First-principles data

When alpha-SnSe (Pnma) is calculated with HSE06@PBE, the computed E$_{gap}$ is 0.98 eV. In experiments on SnSe (Pnma), the band gap is 0.9 eV (orthorhombic). We ran r2SCAN meta-GGA on a vanadium-for-hafnium substitution in hafnium germanate (C2/c, monoclinic) (site fraction 1/4) (remark: doubtful: it includes the strain energy of another functional's geometry) and found that its energy of substitution is 5.40 eV. We ran GGA-PBEsol on SrCdSbF (P4/nmm) and found that its lowest zone-center optical phonon frequency (negative if imaginary) is 56.31 cm-1. We ran SevenNet-l3i5 (machine-learned potential) on the point defect Va$_{\mathrm{Cd}}^{×}$ in wurtzite cadmium(II) selenide (P6$_3$mc, hexagonal) (supercell of 36 atoms, under cadmium-rich conditions) and found that its formation enthalpy is 2.65 eV. We ran mBJ on As substituting for S in CdS (Imm2) (under +0.75% of biaxial strain in the (110) plane, 25% As) and found that its computed widest band gap in the vicinity of the Fermi level is 2.022 eV and its computed occupied-unoccupied gap is 0.000 eV. In experiments on undoped CdS (hexagonal (greenockite)), the band gap is 2.42 eV (direct). When a sheet of MgSnI4Br2 is calculated with HSE06 hybrid DFT, the ionization potential (IP) is 7.32 eV. When the (010) Ca$_2$AgSi surface (Amm2, orthorhombic) (3.9 Å thick) is calculated with GGA-PBE, the specific surface energy is 0.65 J m⁻². When chalcopyrite-type zinc germanium diphosphide is calculated with GGA-PBEsol, the lattice parameter a is 5.431 Å, the lattice constant c is 10.73 Å, the calculated density is 4.197 g/cm3, the mean NN distance is 2.340 Å and the closest atom–atom distance is 2.339 Å. As measured, it has a = 5.465, c = 10.708 Å (chalcopyrite, single crystal) and a density of 4.12 g/cm³ (single crystal). We ran rev-vdW-DF2 on a 2D slab of lead dibromide (R$\bar{3}$m, rhombohedral) (2-layer-thick film) and found that its mean NN distance is 3.062 Å, its vertical distance between the top and bottom atoms is 9.778 Å and its average layer spacing d$_{avg}$ is 6.381 Å. When the point defect In$_{\mathrm{Sn}}$ in SrLiSn (P6$_3$/mmc, hexagonal) (25% In substitution) is calculated with RPBE, the DOS near E$_F$ (about ±0.4 eV) is 0.290 states/eV per atom. When CsSrCl3 (P1) is calculated with GGA-PBE, the formation enthalpy is -2.35 eV/atom. When CuNi (P4/mmm) is calculated with GGA-PBEsol, the total magnetic moment per atom is 0.27 μB/atom.